Relaxed structures from a DFT study of NO adsorbed on Ir(111) precovered with 1.9 (EtCp) per nm²

They can include metastable forms and reference structures, such as a clean host or a free molecule. Learned potentials proposed many of the starting structures, and made any amorphous part.

A slab (C21H27Ir150NO), relaxed in rev-vdW-DF2 with the first 100 atoms held:
200
Lattice="13.643 0 0 -6.8215 11.8152 0 0 0 30" pbc="T T F"
Ir 1.364 0.788 6
Ir 4.093 0.788 6
Ir 6.821 0.788 6
Ir 9.55 0.788 6
Ir 12.279 0.788 6
Ir 0 3.151 6
Ir 2.729 3.151 6
Ir 5.457 3.151 6
Ir 8.186 3.151 6
Ir 10.914 3.151 6
Ir -1.364 5.514 6
Ir 1.364 5.514 6
Ir 4.093 5.514 6
Ir 6.822 5.514 6
Ir 9.55 5.514 6
Ir -2.729 7.877 6
Ir 0 7.877 6
Ir 2.729 7.877 6
Ir 5.457 7.877 6
Ir 8.186 7.877 6
Ir -4.093 10.24 6
Ir -1.364 10.24 6
Ir 1.364 10.24 6
Ir 4.093 10.24 6
Ir 6.822 10.24 6
Ir 0 0 8.228
Ir 2.729 0 8.228
Ir 5.457 0 8.228
Ir 8.186 0 8.228
Ir 10.914 0 8.228
Ir -1.364 2.363 8.228
Ir 1.364 2.363 8.228
Ir 4.093 2.363 8.228
Ir 6.822 2.363 8.228
Ir 9.55 2.363 8.228
Ir -2.729 4.726 8.228
Ir 0 4.726 8.228
Ir 2.729 4.726 8.228
Ir 5.457 4.726 8.228
Ir 8.186 4.726 8.228
Ir -4.093 7.089 8.228
Ir -1.364 7.089 8.228
Ir 1.364 7.089 8.228
Ir 4.093 7.089 8.228
Ir 6.821 7.089 8.228
Ir -5.457 9.452 8.228
Ir -2.729 9.452 8.228
Ir 0 9.452 8.228
Ir 2.729 9.452 8.228
Ir 5.457 9.452 8.228
Ir 0 1.575 10.456
Ir 2.729 1.575 10.456
Ir 5.457 1.575 10.456
Ir 8.186 1.575 10.456
Ir 10.914 1.575 10.456
Ir -1.364 3.938 10.456
Ir 1.364 3.938 10.456
Ir 4.093 3.938 10.456
Ir 6.822 3.938 10.456
Ir 9.55 3.938 10.456
Ir -2.729 6.301 10.456
Ir 0 6.301 10.456
Ir 2.729 6.301 10.456
Ir 5.457 6.301 10.456
Ir 8.186 6.301 10.456
Ir -4.093 8.665 10.456
Ir -1.364 8.665 10.456
Ir 1.364 8.665 10.456
Ir 4.093 8.665 10.456
Ir 6.821 8.665 10.456
Ir -5.457 11.027 10.456
Ir -2.729 11.027 10.456
Ir 0 11.027 10.456
Ir 2.729 11.027 10.456
Ir 5.457 11.027 10.456
Ir 1.364 0.788 12.684
Ir 4.093 0.788 12.684
Ir 6.821 0.788 12.684
Ir 9.55 0.788 12.684
Ir 12.279 0.788 12.684
Ir 0 3.151 12.684
Ir 2.729 3.151 12.684
Ir 5.457 3.151 12.684
Ir 8.186 3.151 12.684
Ir 10.914 3.151 12.684
Ir -1.364 5.514 12.684
Ir 1.364 5.514 12.684
Ir 4.093 5.514 12.684
Ir 6.822 5.514 12.684
Ir 9.55 5.514 12.684
Ir -2.729 7.877 12.684
Ir 0 7.877 12.684
Ir 2.729 7.877 12.684
Ir 5.457 7.877 12.684
Ir 8.186 7.877 12.684
Ir -4.093 10.24 12.684
Ir -1.364 10.24 12.684
Ir 1.364 10.24 12.684
Ir 4.093 10.24 12.684
Ir 6.822 10.24 12.684
Ir -0.004 0.012 14.902
Ir 10.912 0.017 14.911
Ir 1.356 2.359 14.903
Ir 4.1 2.359 14.903
Ir 6.814 2.353 14.902
Ir 9.561 2.352 14.9
Ir 12.277 2.363 14.917
Ir -2.721 4.724 14.911
Ir -0.011 4.719 14.904
Ir 2.729 4.734 14.904
Ir 5.46 4.74 14.904
Ir 8.19 4.729 14.895
Ir -4.094 7.089 14.874
Ir -1.37 7.092 14.895
Ir 1.376 7.087 14.902
Ir 4.093 7.09 14.918
Ir 6.815 7.084 14.908
Ir 2.749 9.447 14.912
Ir 5.442 9.448 14.898
Ir 8.187 9.448 14.893
Ir -2.729 9.458 14.908
Ir 0.002 9.469 14.899
Ir -4.079 11.807 14.904
Ir -1.362 11.813 14.918
Ir 1.352 11.8 14.911
Ir 8.197 1.578 17.049
Ir 9.52 3.916 17.034
Ir -1.329 8.65 17.036
Ir 1.354 8.674 17.046
Ir 6.818 8.704 17.034
Ir 2.711 1.594 17.051
Ir 1.39 3.941 17.057
Ir 4.084 3.913 17.053
Ir 6.834 3.942 17.069
Ir -2.697 6.313 17.142
Ir -0.01 6.315 17.066
Ir 8.179 6.271 17.137
Ir -4.122 8.685 17.14
Ir -5.461 11.014 17.064
Ir 2.727 11.027 17.071
Ir 5.453 11.018 17.05
Ir 0.032 1.554 17.179
Ir 5.46 1.614 17.179
Ir 2.694 6.285 17.179
Ir 10.901 1.555 17.283
Ir -1.358 3.963 17.253
Ir 5.473 6.28 17.256
Ir 4.078 8.683 17.28
Ir -2.754 11.027 17.26
Ir 0.023 11.032 17.285
N 9.55 7.087 18.456
C 5.455 1.019 19.239
C -0.484 1.859 19.236
C -0.687 3.35 19.246
C 4.608 6.008 19.249
C 3.214 6.578 19.238
C 4.265 0.096 19.251
C 6.631 0.078 19.282
C 11.755 1.311 19.28
C 10.801 2.389 19.311
C -2.087 3.671 19.299
C 5.586 7.06 19.3
C 3.442 8.068 19.28
C 4.852 8.354 19.31
C -2.133 10.539 19.303
C -0.645 10.528 19.313
H 6.804 3.577 19.526
H 0.323 6.458 19.523
H -5.759 11.228 19.523
H 11.549 0.325 19.7
H 3.313 0.443 19.657
H 7.589 0.393 19.7
H 9.805 2.319 19.749
H 0.09 4.001 19.651
H -2.499 4.586 19.731
H 4.783 5.009 19.652
H 6.584 6.959 19.731
O 9.549 7.086 19.689
H 2.692 8.74 19.7
H 5.291 9.253 19.746
H -2.718 9.724 19.735
H -0.085 9.7 19.75
H 1.474 1.85 20.099
H 4.484 2.719 20.102
H 2.231 4.887 20.106
C 0.497 1.376 20.303
C 5.383 2.109 20.307
C 2.307 5.972 20.307
C 6.602 3.011 20.458
C 0.915 6.574 20.454
C -6.152 11.685 20.454
H 7.513 2.437 20.689
H 0.953 7.652 20.678
H 6.538 11.181 20.681
H 5.197 1.603 21.277
H 0.151 1.79 21.274
H 6.454 3.738 21.27
H 0.361 6.086 21.27
H 2.837 6.069 21.277
H -5.451 11.45 21.269

A slab (C21H27Ir150NO), relaxed in rev-vdW-DF2 with the first 100 atoms held:
200
Lattice="13.643 0 0 -6.8215 11.8152 0 0 0 30" pbc="T T F"
Ir 1.364 0.788 6
Ir 4.093 0.788 6
Ir 6.821 0.788 6
Ir 9.55 0.788 6
Ir 12.279 0.788 6
Ir 0 3.151 6
Ir 2.729 3.151 6
Ir 5.457 3.151 6
Ir 8.186 3.151 6
Ir 10.914 3.151 6
Ir -1.364 5.514 6
Ir 1.364 5.514 6
Ir 4.093 5.514 6
Ir 6.822 5.514 6
Ir 9.55 5.514 6
Ir -2.729 7.877 6
Ir 0 7.877 6
Ir 2.729 7.877 6
Ir 5.457 7.877 6
Ir 8.186 7.877 6
Ir -4.093 10.24 6
Ir -1.364 10.24 6
Ir 1.364 10.24 6
Ir 4.093 10.24 6
Ir 6.822 10.24 6
Ir 0 0 8.228
Ir 2.729 0 8.228
Ir 5.457 0 8.228
Ir 8.186 0 8.228
Ir 10.914 0 8.228
Ir -1.364 2.363 8.228
Ir 1.364 2.363 8.228
Ir 4.093 2.363 8.228
Ir 6.822 2.363 8.228
Ir 9.55 2.363 8.228
Ir -2.729 4.726 8.228
Ir 0 4.726 8.228
Ir 2.729 4.726 8.228
Ir 5.457 4.726 8.228
Ir 8.186 4.726 8.228
Ir -4.093 7.089 8.228
Ir -1.364 7.089 8.228
Ir 1.364 7.089 8.228
Ir 4.093 7.089 8.228
Ir 6.821 7.089 8.228
Ir -5.457 9.452 8.228
Ir -2.729 9.452 8.228
Ir 0 9.452 8.228
Ir 2.729 9.452 8.228
Ir 5.457 9.452 8.228
Ir 0 1.575 10.456
Ir 2.729 1.575 10.456
Ir 5.457 1.575 10.456
Ir 8.186 1.575 10.456
Ir 10.914 1.575 10.456
Ir -1.364 3.938 10.456
Ir 1.364 3.938 10.456
Ir 4.093 3.938 10.456
Ir 6.822 3.938 10.456
Ir 9.55 3.938 10.456
Ir -2.729 6.301 10.456
Ir 0 6.301 10.456
Ir 2.729 6.301 10.456
Ir 5.457 6.301 10.456
Ir 8.186 6.301 10.456
Ir -4.093 8.665 10.456
Ir -1.364 8.665 10.456
Ir 1.364 8.665 10.456
Ir 4.093 8.665 10.456
Ir 6.821 8.665 10.456
Ir -5.457 11.027 10.456
Ir -2.729 11.027 10.456
Ir 0 11.027 10.456
Ir 2.729 11.027 10.456
Ir 5.457 11.027 10.456
Ir 1.364 0.788 12.684
Ir 4.093 0.788 12.684
Ir 6.821 0.788 12.684
Ir 9.55 0.788 12.684
Ir 12.279 0.788 12.684
Ir 0 3.151 12.684
Ir 2.729 3.151 12.684
Ir 5.457 3.151 12.684
Ir 8.186 3.151 12.684
Ir 10.914 3.151 12.684
Ir -1.364 5.514 12.684
Ir 1.364 5.514 12.684
Ir 4.093 5.514 12.684
Ir 6.822 5.514 12.684
Ir 9.55 5.514 12.684
Ir -2.729 7.877 12.684
Ir 0 7.877 12.684
Ir 2.729 7.877 12.684
Ir 5.457 7.877 12.684
Ir 8.186 7.877 12.684
Ir -4.093 10.24 12.684
Ir -1.364 10.24 12.684
Ir 1.364 10.24 12.684
Ir 4.093 10.24 12.684
Ir 6.822 10.24 12.684
Ir 0.002 0.025 14.912
Ir 2.732 0.004 14.888
Ir 10.916 0.01 14.896
Ir -1.361 2.367 14.914
Ir 1.352 2.361 14.897
Ir 4.097 2.372 14.903
Ir 6.826 2.375 14.911
Ir 9.555 2.36 14.896
Ir -2.721 4.728 14.92
Ir -0.011 4.723 14.902
Ir 2.733 4.724 14.902
Ir 5.465 4.728 14.913
Ir 8.178 4.723 14.918
Ir -1.375 7.097 14.911
Ir 1.36 7.096 14.901
Ir 4.111 7.082 14.908
Ir 6.82 7.079 14.911
Ir 9.548 7.089 14.873
Ir -2.715 9.438 14.911
Ir 2.717 9.448 14.899
Ir 8.188 9.444 14.896
Ir -0.001 9.458 14.914
Ir 5.453 9.451 14.884
Ir -1.35 11.811 14.912
Ir 1.343 11.804 14.917
Ir 1.39 3.949 17.042
Ir 9.539 3.9 17.044
Ir 0.005 6.292 17.048
Ir 2.708 6.306 17.044
Ir 5.451 10.998 17.047
Ir 2.735 1.565 17.065
Ir 5.454 1.561 17.055
Ir 8.194 1.58 17.068
Ir -2.709 6.293 17.135
Ir 8.202 6.321 17.091
Ir -4.114 8.707 17.138
Ir 4.102 8.683 17.064
Ir 6.787 8.709 17.062
Ir -5.434 11.019 17.071
Ir 2.753 11.033 17.057
Ir -2.758 11.054 17.05
Ir 10.907 1.554 17.156
Ir 4.063 3.933 17.161
Ir -1.345 8.673 17.241
Ir 1.398 8.667 17.159
Ir 0.021 1.54 17.301
Ir 6.836 3.921 17.268
Ir -1.369 3.955 17.255
Ir 5.445 6.331 17.289
Ir 0.024 11.062 17.337
N -4.075 7.101 18.45
C 11.435 1.881 19.196
C 4.587 4.252 19.201
C 0.87 8.946 19.2
C 12.822 1.306 19.324
C 0.125 2.395 19.32
C 11.613 3.365 19.261
C 5.949 3.645 19.271
C -0.627 3.678 19.299
C 6.943 4.683 19.312
C 4.81 5.738 19.322
C 6.228 5.988 19.322
C -0.493 8.338 19.254
C -1.487 9.372 19.303
C -0.775 10.678 19.345
C 0.647 10.431 19.36
H 8.105 1.448 19.578
H -0.664 7.325 19.625
H 6.104 2.639 19.662
H 10.838 4.025 19.658
H -0.211 4.592 19.725
H 2.805 6.427 19.66
O -4.083 7.078 19.686
H -2.486 9.241 19.722
H 5.588 11.034 19.65
H 2.643 11.151 19.682
H 10.665 1.448 19.844
H 1.122 2.323 19.761
H 3.812 3.812 19.843
H 7.937 4.578 19.752
H 6.687 6.879 19.757
H 1.64 8.503 19.845
H -1.247 11.555 19.79
H 4.052 7.662 19.888
H -6.376 11.499 19.933
C 13.048 0.019 20.078
C 3.822 6.599 20.069
C 1.653 11.205 20.181
C 8.123 0.835 20.502
H 7.137 0.914 20.985
H 1.767 10.64 21.128
H 8.862 1.277 21.186
C 12.74 0.182 21.573
C 3.837 6.296 21.574
H 11.69 0.466 21.741
H 3.577 5.247 21.778
H -0.267 0.96 22.024
H 4.834 6.486 22.002
H 3.112 6.932 22.103
H 6.103 11.054 22.107

A slab (C21H27Ir150NO), relaxed in rev-vdW-DF2 with the first 100 atoms held:
200
Lattice="13.643 0 0 -6.8215 11.8152 0 0 0 30" pbc="T T F"
Ir 1.364 0.788 6
Ir 4.093 0.788 6
Ir 6.821 0.788 6
Ir 9.55 0.788 6
Ir 12.279 0.788 6
Ir 0 3.151 6
Ir 2.729 3.151 6
Ir 5.457 3.151 6
Ir 8.186 3.151 6
Ir 10.914 3.151 6
Ir -1.364 5.514 6
Ir 1.364 5.514 6
Ir 4.093 5.514 6
Ir 6.822 5.514 6
Ir 9.55 5.514 6
Ir -2.729 7.877 6
Ir 0 7.877 6
Ir 2.729 7.877 6
Ir 5.457 7.877 6
Ir 8.186 7.877 6
Ir -4.093 10.24 6
Ir -1.364 10.24 6
Ir 1.364 10.24 6
Ir 4.093 10.24 6
Ir 6.822 10.24 6
Ir 0 0 8.228
Ir 2.729 0 8.228
Ir 5.457 0 8.228
Ir 8.186 0 8.228
Ir 10.914 0 8.228
Ir -1.364 2.363 8.228
Ir 1.364 2.363 8.228
Ir 4.093 2.363 8.228
Ir 6.822 2.363 8.228
Ir 9.55 2.363 8.228
Ir -2.729 4.726 8.228
Ir 0 4.726 8.228
Ir 2.729 4.726 8.228
Ir 5.457 4.726 8.228
Ir 8.186 4.726 8.228
Ir -4.093 7.089 8.228
Ir -1.364 7.089 8.228
Ir 1.364 7.089 8.228
Ir 4.093 7.089 8.228
Ir 6.821 7.089 8.228
Ir -5.457 9.452 8.228
Ir -2.729 9.452 8.228
Ir 0 9.452 8.228
Ir 2.729 9.452 8.228
Ir 5.457 9.452 8.228
Ir 0 1.575 10.456
Ir 2.729 1.575 10.456
Ir 5.457 1.575 10.456
Ir 8.186 1.575 10.456
Ir 10.914 1.575 10.456
Ir -1.364 3.938 10.456
Ir 1.364 3.938 10.456
Ir 4.093 3.938 10.456
Ir 6.822 3.938 10.456
Ir 9.55 3.938 10.456
Ir -2.729 6.301 10.456
Ir 0 6.301 10.456
Ir 2.729 6.301 10.456
Ir 5.457 6.301 10.456
Ir 8.186 6.301 10.456
Ir -4.093 8.665 10.456
Ir -1.364 8.665 10.456
Ir 1.364 8.665 10.456
Ir 4.093 8.665 10.456
Ir 6.821 8.665 10.456
Ir -5.457 11.027 10.456
Ir -2.729 11.027 10.456
Ir 0 11.027 10.456
Ir 2.729 11.027 10.456
Ir 5.457 11.027 10.456
Ir 1.364 0.788 12.684
Ir 4.093 0.788 12.684
Ir 6.821 0.788 12.684
Ir 9.55 0.788 12.684
Ir 12.279 0.788 12.684
Ir 0 3.151 12.684
Ir 2.729 3.151 12.684
Ir 5.457 3.151 12.684
Ir 8.186 3.151 12.684
Ir 10.914 3.151 12.684
Ir -1.364 5.514 12.684
Ir 1.364 5.514 12.684
Ir 4.093 5.514 12.684
Ir 6.822 5.514 12.684
Ir 9.55 5.514 12.684
Ir -2.729 7.877 12.684
Ir 0 7.877 12.684
Ir 2.729 7.877 12.684
Ir 5.457 7.877 12.684
Ir 8.186 7.877 12.684
Ir -4.093 10.24 12.684
Ir -1.364 10.24 12.684
Ir 1.364 10.24 12.684
Ir 4.093 10.24 12.684
Ir 6.822 10.24 12.684
Ir -0.004 0.011 14.902
Ir 5.455 0.004 14.916
Ir 10.911 0.017 14.911
Ir 1.354 2.359 14.906
Ir 4.103 2.359 14.906
Ir 6.801 2.357 14.915
Ir 9.56 2.352 14.9
Ir 12.276 2.365 14.915
Ir -2.721 4.727 14.913
Ir -0.013 4.723 14.904
Ir 2.728 4.735 14.904
Ir 5.46 4.74 14.904
Ir 8.191 4.73 14.893
Ir -4.093 7.09 14.875
Ir -1.37 7.093 14.894
Ir 1.374 7.086 14.902
Ir 4.093 7.09 14.918
Ir 6.815 7.084 14.906
Ir 2.748 9.446 14.912
Ir 5.441 9.447 14.901
Ir 8.186 9.448 14.894
Ir -2.735 9.461 14.92
Ir 0.001 9.467 14.899
Ir -4.08 11.812 14.895
Ir 1.356 11.813 14.897
Ir 2.705 1.592 17.043
Ir 8.193 1.581 17.048
Ir 4.087 3.926 17.049
Ir 9.519 3.92 17.033
Ir -1.326 8.652 17.047
Ir 6.818 8.705 17.035
Ir 5.454 11.018 17.05
Ir 1.389 3.94 17.055
Ir 6.836 3.95 17.074
Ir -2.697 6.313 17.142
Ir -0.011 6.317 17.069
Ir 8.176 6.271 17.138
Ir 1.343 8.675 17.051
Ir -5.461 11.013 17.059
Ir 2.719 11.028 17.067
Ir 0.029 1.548 17.185
Ir 2.697 6.279 17.18
Ir -4.118 8.687 17.156
Ir 0.03 11.016 17.173
Ir 5.467 1.602 17.28
Ir 10.893 1.559 17.273
Ir -1.355 3.962 17.251
Ir 5.474 6.283 17.257
Ir 4.074 8.681 17.281
Ir -2.743 11.011 17.255
N 9.547 7.081 18.459
C -0.512 1.847 19.239
C -0.691 3.341 19.247
C 3.228 6.552 19.239
C -1.884 10.74 19.245
C -0.486 11.304 19.232
C 6.119 0.979 19.277
C 4.712 1.277 19.311
C 11.719 1.321 19.274
C 10.783 2.413 19.299
C -2.086 3.683 19.294
C 4.633 6.006 19.252
C 5.59 7.076 19.301
C 3.43 8.044 19.281
C 4.834 8.358 19.312
C -2.85 11.802 19.299
H 0.35 6.431 19.54
H 2.39 11.171 19.518
H -6.051 11.114 19.594
H 11.494 0.341 19.699
H 6.877 1.648 19.689
H 9.783 2.358 19.73
H 0.095 3.981 19.651
H -2.485 4.603 19.726
H 4.829 5.012 19.661
H 6.592 6.993 19.727
O 9.543 7.067 19.691
H 2.665 8.701 19.695
H -2.07 9.742 19.651
H -3.842 11.7 19.734
H 4.283 2.179 19.751
H 5.256 9.263 19.753
H 1.456 1.724 20.083
H 2.27 4.837 20.084
H 0.479 9.605 20.089
C 0.447 1.339 20.316
C 2.334 5.919 20.305
C 0.413 10.687 20.3
C 0.937 6.501 20.478
C 1.81 11.275 20.458
C -6.331 11.644 20.525
H 8.602 0.532 20.707
H 0.966 7.563 20.762
H 6.335 11.248 20.844
H 0.147 1.816 21.272
H 0.385 5.964 21.265
H 2.872 6.004 21.273
H -0.12 10.779 21.27
H 2.36 10.762 21.262
H -5.603 11.377 21.306

A slab (C21H27Ir150NO), relaxed in rev-vdW-DF2 with the first 100 atoms held:
200
Lattice="13.643 0 0 -6.8215 11.8152 0 0 0 30" pbc="T T F"
Ir 1.364 0.788 6
Ir 4.093 0.788 6
Ir 6.821 0.788 6
Ir 9.55 0.788 6
Ir 12.279 0.788 6
Ir 0 3.151 6
Ir 2.729 3.151 6
Ir 5.457 3.151 6
Ir 8.186 3.151 6
Ir 10.914 3.151 6
Ir -1.364 5.514 6
Ir 1.364 5.514 6
Ir 4.093 5.514 6
Ir 6.822 5.514 6
Ir 9.55 5.514 6
Ir -2.729 7.877 6
Ir 0 7.877 6
Ir 2.729 7.877 6
Ir 5.457 7.877 6
Ir 8.186 7.877 6
Ir -4.093 10.24 6
Ir -1.364 10.24 6
Ir 1.364 10.24 6
Ir 4.093 10.24 6
Ir 6.822 10.24 6
Ir 0 0 8.228
Ir 2.729 0 8.228
Ir 5.457 0 8.228
Ir 8.186 0 8.228
Ir 10.914 0 8.228
Ir -1.364 2.363 8.228
Ir 1.364 2.363 8.228
Ir 4.093 2.363 8.228
Ir 6.822 2.363 8.228
Ir 9.55 2.363 8.228
Ir -2.729 4.726 8.228
Ir 0 4.726 8.228
Ir 2.729 4.726 8.228
Ir 5.457 4.726 8.228
Ir 8.186 4.726 8.228
Ir -4.093 7.089 8.228
Ir -1.364 7.089 8.228
Ir 1.364 7.089 8.228
Ir 4.093 7.089 8.228
Ir 6.821 7.089 8.228
Ir -5.457 9.452 8.228
Ir -2.729 9.452 8.228
Ir 0 9.452 8.228
Ir 2.729 9.452 8.228
Ir 5.457 9.452 8.228
Ir 0 1.575 10.456
Ir 2.729 1.575 10.456
Ir 5.457 1.575 10.456
Ir 8.186 1.575 10.456
Ir 10.914 1.575 10.456
Ir -1.364 3.938 10.456
Ir 1.364 3.938 10.456
Ir 4.093 3.938 10.456
Ir 6.822 3.938 10.456
Ir 9.55 3.938 10.456
Ir -2.729 6.301 10.456
Ir 0 6.301 10.456
Ir 2.729 6.301 10.456
Ir 5.457 6.301 10.456
Ir 8.186 6.301 10.456
Ir -4.093 8.665 10.456
Ir -1.364 8.665 10.456
Ir 1.364 8.665 10.456
Ir 4.093 8.665 10.456
Ir 6.821 8.665 10.456
Ir -5.457 11.027 10.456
Ir -2.729 11.027 10.456
Ir 0 11.027 10.456
Ir 2.729 11.027 10.456
Ir 5.457 11.027 10.456
Ir 1.364 0.788 12.684
Ir 4.093 0.788 12.684
Ir 6.821 0.788 12.684
Ir 9.55 0.788 12.684
Ir 12.279 0.788 12.684
Ir 0 3.151 12.684
Ir 2.729 3.151 12.684
Ir 5.457 3.151 12.684
Ir 8.186 3.151 12.684
Ir 10.914 3.151 12.684
Ir -1.364 5.514 12.684
Ir 1.364 5.514 12.684
Ir 4.093 5.514 12.684
Ir 6.822 5.514 12.684
Ir 9.55 5.514 12.684
Ir -2.729 7.877 12.684
Ir 0 7.877 12.684
Ir 2.729 7.877 12.684
Ir 5.457 7.877 12.684
Ir 8.186 7.877 12.684
Ir -4.093 10.24 12.684
Ir -1.364 10.24 12.684
Ir 1.364 10.24 12.684
Ir 4.093 10.24 12.684
Ir 6.822 10.24 12.684
Ir 8.187 0.008 14.901
Ir 10.913 0.006 14.905
Ir 1.361 2.362 14.886
Ir 4.101 2.367 14.896
Ir 6.835 2.365 14.914
Ir 9.545 2.367 14.912
Ir 12.268 2.36 14.902
Ir 0.001 4.732 14.903
Ir 2.741 4.741 14.916
Ir 5.459 4.728 14.871
Ir 8.191 4.723 14.918
Ir 10.894 4.716 14.919
Ir -4.093 7.095 14.894
Ir -1.356 7.083 14.899
Ir 1.365 7.093 14.915
Ir 4.087 7.081 14.904
Ir 6.816 7.093 14.917
Ir -2.739 9.445 14.895
Ir 0.025 9.439 14.916
Ir 2.719 9.447 14.907
Ir 5.467 9.443 14.908
Ir 8.18 9.453 14.913
Ir -6.811 11.806 14.898
Ir -4.115 11.801 14.912
Ir -1.362 11.811 14.886
Ir 8.223 6.31 17.043
Ir 4.096 8.678 17.043
Ir -2.711 11.039 17.047
Ir 5.437 11.048 17.043
Ir 5.435 1.523 17.058
Ir 0.004 1.587 17.064
Ir 2.726 1.593 17.079
Ir -1.344 3.939 17.058
Ir 1.36 3.898 17.055
Ir 4.063 3.902 17.146
Ir 6.801 3.946 17.093
Ir -2.729 6.319 17.067
Ir 5.45 6.317 17.119
Ir -1.389 8.676 17.051
Ir -0.021 11.033 17.067
Ir 2.731 11.015 17.052
Ir 8.162 1.556 17.245
Ir 10.946 1.576 17.163
Ir -0.032 6.299 17.153
Ir 2.703 6.3 17.24
Ir -4.069 8.669 17.16
Ir 9.557 3.97 17.319
Ir 1.334 8.696 17.334
Ir 6.802 8.653 17.256
Ir -5.444 11.061 17.318
N 5.441 4.741 18.449
C 10.406 1.878 19.198
C 0.496 6.573 19.196
C -4.617 8.943 19.198
C 9.054 1.248 19.253
C 8.042 2.266 19.299
C 8.734 3.583 19.33
C 1.862 5.973 19.251
C 2.847 7.015 19.303
C 2.127 8.316 19.345
C 7.652 8.351 19.255
C 6.677 9.406 19.302
C -4.817 10.431 19.349
C 7.409 10.702 19.336
C 10.159 3.36 19.351
C 0.707 8.06 19.355
H 2.569 1.439 19.529
H -2.904 6.206 19.527
H 0.064 10.883 19.541
H 8.913 0.233 19.627
H 2.036 4.961 19.621
H 7.472 7.345 19.644
H -1.298 8.767 19.642
H -2.814 11.157 19.598
H 7.047 2.139 19.729
H -1.506 4.117 19.7
O 5.47 4.756 19.685
H 3.846 6.885 19.723
H 5.679 9.303 19.731
H 11.182 1.446 19.846
H 8.245 4.453 19.771
H -0.267 6.123 19.842
H 2.587 9.199 19.794
H -6.682 11.594 19.777
H -3.859 8.49 19.852
C -3.787 11.211 20.131
C 11.136 4.164 20.177
C -0.316 8.832 20.157
C 2.706 0.844 20.454
C -2.89 5.609 20.462
C 0.008 10.283 20.473
H 9.754 5.685 20.921
H 1.782 0.934 21.045
H 3.525 1.311 21.02
H 0.968 10.379 21.003
H 11.239 3.62 21.138
H -0.441 8.272 21.106
H -3.635 10.651 21.077
H -0.774 10.728 21.105
H -2.17 6.077 21.15
